DFT results

r²SCAN gives Bi3SbO7 (space group P-1) a highest phonon frequency of 743 cm-1.
r2SCAN+rVV10 predicts that thorium tritelluride (ThTe3) (space group P21/m) has a highest phonon frequency of 202 cm-1, a highest longitudinal phonon frequency at gamma of 190 cm-1, a mean phonon frequency of 97 cm-1, a Debye temperature of the mean phonon frequency of 187 K, a widest phonon gap of 34 cm-1 and a zero point energy of 18.1 meV/atom.
r²SCAN predicts that Er2Be2GeO7 (space group P-421m) has a highest phonon frequency of 1038 cm-1, a highest longitudinal phonon frequency at gamma of 1030 cm-1, a mean phonon frequency of 449 cm-1, a Debye temperature of the mean phonon frequency of 862 K, a widest phonon gap of 54 cm-1 and a zero point energy of 83.5 meV/atom.
r²SCAN gives HfNbO4 (space group P21/c) (remark: has imaginary modes; may be too low, without LO-TO splitting) a highest phonon frequency of 755 cm-1.
r²SCAN predicts that PdF2 (space group Pa-3) has a highest phonon frequency of 455 cm-1, a highest longitudinal phonon frequency at gamma of 455 cm-1, a mean phonon frequency of 244 cm-1, a Debye temperature of the mean phonon frequency of 468 K, a widest phonon gap of 45 cm-1 and a zero point energy of 45.3 meV/atom.
r²SCAN predicts that O6SrTeTi (space group P312) has a highest phonon frequency of 736 cm-1, a highest longitudinal phonon frequency at gamma of 736 cm-1, a mean phonon frequency of 380 cm-1, a Debye temperature of the mean phonon frequency of 729 K, a widest phonon gap of 41 cm-1 and a zero point energy of 70.6 meV/atom.
r²SCAN gives GeN4SnZn2 (space group I-4) a highest phonon frequency of 756 cm-1, a highest longitudinal phonon frequency at gamma of 756 cm-1, a mean phonon frequency of 386 cm-1, a Debye temperature of the mean phonon frequency of 740 K, a widest phonon gap of 118 cm-1 and a zero point energy of 71.7 meV/atom.
r2SCAN+rVV10 predicts that antimony(V) fluoride (SbF5) (space group C2/c) has a highest phonon frequency of 749 cm-1, a highest longitudinal phonon frequency at gamma of 749 cm-1, a mean phonon frequency of 313 cm-1, a Debye temperature of the mean phonon frequency of 600 K, a widest phonon gap of 61 cm-1 and a zero point energy of 58.2 meV/atom.